First-principles data

* AsInSr [P3m1]: BLYP+D3 isotropic shear modulus μ (Hill approximation) 18.84 GPa, Hill-averaged Young's modulus 48.01 GPa, C11 60.72 GPa, C12 20.82 GPa
* (110) N2ScY surface [P4/mmm], slab thickness = 7.0 Å: PET-OMat-S (machine-learned potential) γ_surf 0.97 J/m²
* SnGeO4 [Cmmm], neutral Ge vacancy, 24-atom cell: HSE06 calculated widest DOS gap near the Fermi level E_F 1.180 eV, calculated E_LUMO − E_HOMO 0.000 eV, cell spin magnetic moment 4 Bohr magnetons, largest local magnetic moment (spin contribution) 0.585 Bohr magnetons
* Cu2SeTe [P3m1], Cl_Se (site 3 of 3), 11.1% Cl doping: GGA-PBEsol density of states within about 0.4 eV of the Fermi energy 0.385 states/eV per atom